Computed values

low-density non-crystalline InGaZnO₄ (mass density 5.53 g/cm³), O atom (bonded to 2 Ga and 1 Zn; 3.79 Å from the defect) at an O vacancy (charge +2; the missing O was bonded to 1 In, 1 Ga and 1 Zn; nearest metals Zn at 2.4 Å, In at 2.5 Å, Ga at 2.7 Å, Zn at 3.0 Å and In at 3.2 Å) | LAK on r2SCAN geometries (remark: such values missed their lab check; a learned potential made the glass) | ¹⁷O quadrupole coupling constant (C_Q) 5.12 MHz